Calculated properties

Within HSE06, V_Sn× in a sheet of SnTeS4 (36-atom supercell) is found to have an electron affinity (EA) of 5.9 eV. Within mBEEF, a (110) slab of CsRb4Br5 in I4/mmm (6.9-Å-thick slab) (remark: doubtful: it includes the strain energy of another functional's geometry) is found to have a surface energy of 0.1 J/m². Within PBEsol+DMFT, ZrTi4NbN6 in P2/m is found to have a largest lasting magnetic moment of any d shell in the paramagnetic regime of 0.119 μ_B and a largest instantaneous d-shell moment m_inst of 1.601 μ_B. Within AM05, La3Co in Pnma (remark: doubtful: it includes the strain energy of another functional's geometry) is found to have an E_form of 0.0 eV atom⁻¹. Within r2SCAN, AgBC4P2N2 in Cmm2 is found to have a mean atomic volume of 22 Å³/atom. A (100) slab of Ca6GaAl in I4/mmm (13.1-Å-thick slab) was studied in vdW-DF-cx, where its WF equals 2.1 eV. Within PBEsol+DMFT, the (110) surface of Mg4CuO5 in I4/mmm (8.4 Å film) is found to have a largest lasting magnetic moment of any d shell in the paramagnetic regime of 0.907 μ_B and a largest instantaneous d-shell moment m_inst of 0.960 μ_B. Within HSE06, the (100) surface of Sr2Pd2Bi3 in C2/m (5.3 Å film) is found to have a calculated energy gap of 0.0 eV.